r2SCAN with spin-orbit coupling predicts that hexagonal BiTeCl (P6₃mc) has a spin splitting at the top of the valence band with the r2SCAN meta-GGA of 164 meV, a Rashba parameter at the VBM (r2SCAN) of 1.96 eV Å, a single-axis spin fraction at the valence band edge in r²SCAN of 50 %, an overall single-axis fraction of the VBM spin texture (r2SCAN) of 50 % and a CBM spin splitting (r2SCAN) of 99 meV.